cubic titanium copper nitride (Ti<sub>3</sub>CuN) (space group Pm-3m, No. 221)
functional: r2SCAN meta-GGA
remark: metallic, and in good metals electrons carry most of the heat
bulk over shear modulus: 1.65
longitudinal sound speed: 7.75 km/s
transverse sound speed: 4.49 km/s
mean sound speed: 4.98 km/s
Debye temperature: 625 K
minimum lattice thermal conductivity: 1.7 W/(m K)

LaTa2N4 (space group Cmcm)
functional: r2SCAN meta-GGA
states at Fermi level with spin-orbit coupling: 0.19 per eV per atom
cohesive energy with spin-orbit coupling: 6.90 eV/atom